DFT results

Within rev-vdW-DF2, the reaction CCCHC(CF2)O* → CCCHC(CF)O* + F* on Al/Cu-terminated θ-CuAl2(101) is found to have a C-F separation at the saddle point for the dissociating bond of 1.73 Å, a magnitude of the imaginary vibrational wavenumber at the saddle point, slab kept rigid of 139 1/cm, a net Bader charge of the adsorbate at the transition state of -4.20 e and a ΔE_ZPE‡ for the forward reaction of -0.08 eV.